Simulation summary

An O atom (bonded to 4 In; 3.17 Å from the defect) at interstitial H (charge -1; as H on metal; nearest metals In at 1.8 Å, In at 2.2 Å, Ga at 3.0 Å, Zn at 3.6 Å and In at 3.7 Å) in amorphous In-Ga-Zn oxide (In:Ga:Zn = 3:2:1) was studied in LAK on r2SCAN geometries (remark: such values missed their lab check; a learned potential made the glass; usually not the lowest form at this charge; includes a lasting rearrangement of the glass), where its quadrupole coupling C_Q of ¹⁷O equals -2.70 MHz.

Within ωB97X-D3(BJ), the gas-phase silylation NbI5 + SiH2Cl2 → Nb(SiHCl2)I4 + HI (remark: an atom bridges the metal and another atom in the product) is found to have a Nb-Si distance (new bond in the first product) of 2.55 Å, a Nb-Si Mayer bond order (new bond in the first product) of 0.91 and a Hirshfeld charge on the Nb in the first product of 0.39 e.

Within r2SCAN molecular dynamics, one impact of a neutral 25 eV Ar atom on GaN(0001) surface with Cl at three-quarter coverage with respect to the top Ga layer (incident along the normal, on a line that passes 1.42 Å from Cl 1.8 Å above the top and 0.16 Å from Ga 0.1 Å below the top, slab at 0 K, depths below the host's highest atom, negative above it) (remark: one trajectory, not a mean) is found to have a distance from the projectile to its nearest atom (at 42.8 fs) of 1.84 Å, a distance from the projectile to its nearest atom (at 49.3 fs) of 1.80 Å, a distance from the projectile to its nearest atom (at 81.9 fs) of 2.43 Å, a distance from the projectile to its nearest atom (at 118.4 fs) of 3.03 Å, a distance from the projectile to its nearest atom (at 152.1 fs) of 3.13 Å and a distance from the projectile to its nearest atom (at 185.8 fs) of 3.71 Å.

a free-standing (101) slab of tetragonal (P42/nmc) Hf0.5Zr0.5O2 with 6 cation layers (indexed on a 3.6 × 3.6 × 5.2 Å cell, Hf and Zr in alternate planes, bare, doped with 1 Ce for Hf per 45 Å² cell, dopants in the outermost cation layer) was studied in PBEsol on r2SCAN+rVV10 geometries (remark: the same calculation in r2SCAN+rVV10 missed its lab check), where its segregation energy from the film's middle (negative if favorable) equals -1.022 eV per Ce.

Within RPBE//rev-vdW-DF2, the reaction SiH2Cl2* → SiHCl2* + H* on Si-terminated TaSi2(10-12) precovered with 3.9 N(CH3)2 per nm² (1.53 nm² cell) (remark: the layer rearranges into a higher form than its reference, and a lower one may exist; getting through the layer probably has a higher barrier) is found to have an energy of the transition state relative to the gas-phase reactant of 1.23 eV.

Within HSE06 ΔSCF on r2SCAN geometries, a Ga atom (neighbours O at 1.84, 1.85, 1.86 and 1.98 Å; nearest metal In at 2.99 Å; 2.72 Å from the defect) at interstitial H (charge +1; as a hydroxyl; nearest metals In at 2.6 Å, In at 2.7 Å, Ga at 2.7 Å, In at 2.8 Å and In at 3.0 Å) in amorphous In-Ga-Zn-O (In:Ga:Zn = 2:1:2) (remark: not checked against measurements; a learned potential made the glass; without the cell's charged background, about 0.2 eV higher per unit of positive charge) is found to have a core-level Ga 2p binding-energy shift (relative to its element's mean in the defect-free film) of 0.41 eV.

Within rev-vdW-DF2, Ag in place of one Sc atom 2.6 Å below the Sc-terminated ScSi(010) surface (axes c < a < b) (remark: this method missed its lab check on pure metals) is found to have a substitution energy (Ag taken from solid Ag, Sc returned to solid Sc) of 2.52 eV and a segregation energy (from the like site 4.8 Å deep, negative if this site is favored) of 0.00 eV.

Within HSE06 hybrid DFT, Ge on Y's site next to N on O's site in cubic Y2O3 (Ia-3) (charge -1, spin 1/2, on the Y site with 6 O at a mean 2.28 Å, about C1 symmetry, nucleus: O with 3 Y at 2.19 to 2.20 Å, 2.9 Å from the atom with the most spin) (remark: this charge is never the stable one) is found to have a net p spin on the atom (in its PAW sphere) of 0.024 electrons.

An O–Zn defect pair (O_P–Zn_Ga) in gallium(III) phosphide (charge -1, spin 1/2, about Cs symmetry, nucleus: P with 4 Ga at 2.36 to 2.37 Å, 6.0 Å from the atom with the most spin, mean of 2 alike) was studied in r2SCAN on HSE06 geometries (remark: this charge is never the stable one), where its net spin on the atom (in its Voronoi cell) equals 0.020 electrons.

Within r2SCAN ΔSCF on r2SCAN+rVV10 geometries, a Si atom (in SiH3; bonded to 3 H, and to O of the surface) of the adsorbed product of the step O-H* + SiH3(NiPr2) → O-SiH3* + HNiPr2 on (0001) surface of 4H-SiC with every top-layer Si atom terminated by a single OH (coverage 1.02 per nm²) (remark: its lab check passed, but had no case like this; an idealized termination; the product may have lower forms) is found to have a core-level Si 2p3/2 binding energy (from the vacuum level of the adsorbate-free surface, calibrated to one measured line) of 106.30 eV, a core-level Si 2p3/2 binding-energy shift (relative to the substrate's own line) of 0.97 eV, an initial-state part of the Si 2p3/2 shift (relative to the substrate's own line) of -0.40 eV and a final-state (screening) part of the Si 2p3/2 shift (relative to the substrate's own line) of 1.37 eV.

A top Cu atom (originally bonded to 3 I) carrying 2 py (py = pyridine) on CuI(110) (1.52 nm² cell) was studied in r2SCAN+rVV10 (remark: a state may be metastable; crowded by its periodic images; includes a rearrangement of the surface), where its Bader charge of the Cu atom equals 0.57 e, its total Bader charge of the ligands equals 0.07 e, its outward displacement of the Cu atom equals 2.23 Å, its length of the Cu atom's shortest bond to the surface equals 2.65 Å and its number of the Cu atom's remaining bonds to the surface equals 2.

Within r2SCAN meta-GGA, Al vacancy migration in cubic OsAl (Pm-3m, #221) (self-diffusion) (remark: not checked against measurements; activation energies built on it missed their lab check) is found to have a migration barrier (in all three dimensions) of 3.96 eV.

Within r2SCAN meta-GGA, a Ga atom (bonded to 4 O; to 5 O without the defect; 2.14 Å from the defect) at an O vacancy holding one H (charge -1; as H on metal; the missing O was bonded to 1 In, 1 Ga and 2 Zn; nearest metals Zn at 1.8 Å, Zn at 1.9 Å, Ga at 2.1 Å, In at 2.4 Å and In at 3.4 Å) in amorphous In-Ga-Zn-O (In:Ga:Zn = 2:3:1) (remark: not checked against measurements; a learned potential made the glass; metals trap two of the electrons, and in HSE06 such forms are almost never as stable as charge +1; without the cell's charged background, about 0.2 eV higher per unit of positive charge; with the core hole its sign may differ) is found to have an initial-state Ga 1s binding-energy shift (relative to its element's mean in the defect-free film) of 0.41 eV and an initial-state Ga 1s binding-energy shift (relative to the same atom without the defect) of 0.19 eV.

Within optB88-vdW//rev-vdW-DF2, TiF4 on Al-terminated Al3Ti(110) with 15.0 F atoms per nm² preadsorbed (1.4 nm² cell) (remark: the same calculation in rev-vdW-DF2 missed its lab check on clean surfaces; the surface itself rearranges; an adsorbed state may be short-lived; the layer has a lower arrangement that the search missed; may include a further rebuilding of the surface; it binds differently on the clean surface) is found to have a change in adsorption energy from the clean surface (positive if weaker) of 2.01 eV.

Within r2SCAN meta-GGA, the 13 O atoms (those within 4 Å of the defect) at interstitial H (charge -1; as H on metal; nearest metals Zn at 1.9 Å, In at 1.9 Å, Zn at 2.1 Å, Zn at 2.2 Å and In at 3.4 Å) in amorphous In-Ga-Zn-O (In:Ga:Zn = 2:1:3) (remark: not checked against measurements; a learned potential made the glass; usually not the lowest form at this charge; includes a lasting rearrangement of the glass; without the cell's charged background, about 0.2 eV higher per unit of positive charge) is found to have a mean initial-state O 1s binding-energy shift (relative to the same atoms without the defect) of -0.19 eV.

The reaction O-H* + Si2Cl6 + H2O → O-Si(SiCl3)Cl2* + HCl + H2O (first ligand exchange; SiCl3 = trichlorosilyl) on α-cristobalite SiO2(101) with a single-silanol density of 4.9 nm⁻² (1.63 nm² cell) was studied in r2SCAN+rVV10 (remark: not checked against measurements), where its co-adsorption energy of both molecules before reaction (negative if bound) equals -1.42 eV, its reaction energy (from the separated reactants to the separated products) equals -0.55 eV, its reaction energy (from the separated reactants to the separated products, at the best site found) equals -0.64 eV, its reaction energy (from the separated reactants to the adsorbed products, before desorption) equals -1.57 eV and its desorption energy of both gaseous products equals 1.02 eV.